With r2SCAN+rVV10, we obtain for the etch step HF(g) → F (on 1 Hf) + H (on 1 O) (HF splitting its H-F bond, starting over Hf and O) on a-HfO2 with an areal fluorine density of 6.7×10¹⁴ cm⁻² (1.19 nm² cell) (remark: not checked against measurements; no saddle was found; one patch of a glass that a learned potential made; the barrier from the intact adsorbed state is unknown; the surface is metastable, as it has a lower form) an activation barrier (from the start of the path) of 0.00 eV.
With HISS, we obtain for an In vacancy complexed with Li replacing Zn (V_In–Li_Zn) in indium gallium zinc oxide in No. 10 (with its cations ordered, on the In site with 6 O neighbours at a mean 2.19 Å, net spin 1 μB at charge -1 and 2 μB at charge -2, in a metastable form at charge -1) (remark: may be a broken-symmetry spin state; one charge is never the lowest (negative U); the carrier changes its orbital on the way; such barriers missed their lab check, and real ones can be far lower) a Marcus capture barrier (hole capture at charge -2) of 0.00 eV.
With r2SCAN+rVV10, we obtain for the reaction O-H* + Ru(EtCp)2 → O-Ru(EtCp)* + EtCpH (Ru(EtCp)2 = bis(ethylcyclopentadienyl)ruthenium) at a full inhibitor layer of dichlorodimethylsilane (bound by SiMe2Cl2 + H* → SiC2H6Cl* + HCl; 2.8 per nm²) on a-SiO2 (4.1 OH/nm²) (1.45 nm² cell) (remark: not checked against measurements; one patch of a glass that a learned potential made; the slab has a lower form) a transition-state energy (relative to the separated reactants) of 1.64 eV, an activation barrier (from the adsorbed state) of 2.26 eV, a reaction energy (from the separated reactants to the adsorbed products) of 1.30 eV and a reaction energy (from the separated reactants to the separated products) of 2.16 eV.
Calculations on the reaction Mo((CH3)3CN)2(N(CH3)2)2* → Mo((CH3)3CN)(N(CH3)2)2* + (CH3)3CN* on Mo(110) precovered with 4.6 H per nm² (1.75 nm² cell) with RPBE//rev-vdW-DF2 yield an activation barrier from the adsorbed reactant of 0.31 eV, an energy of the transition state relative to the gas-phase reactant of -0.01 eV and an energy of the transition state less that on the clean surface, both relative to the gas of 0.21 eV.
With r2SCAN on r2SCAN+rVV10 geometries, we obtain for a Cl atom (in Cl3Ti; bonded to Ti) of the adsorbed product of the step TiCl4 → TiCl3* + Cl* on Ru(0001), with a quarter layer of O in hcp hollows (2×2) (coverage 0.99 per nm²) (remark: the product may have lower forms) a Bader charge of Cl (ground state) of -0.56 e, a Bader charge of Cl (with the core hole, counting its charge) of 0.04 e and an adsorbate's gain of Bader electrons with the core hole (which overstates the charge transfer) of 0.75.
With HSE06 ΔSCF on r2SCAN+rVV10 geometries, we obtain for an N atom (bonded to 2 C) of intact adsorbed 1,2,4-triazole on amorphous Al2O3 with 7.2 OH per nm² (coverage 0.90 per nm²) (remark: not checked against measurements; one small patch, and a learned potential made the glass; the surface is metastable, as it has a lower form) a core-level N 1s binding-energy shift (relative to N bonded to 2 C in gaseous triazole) of -0.11 eV.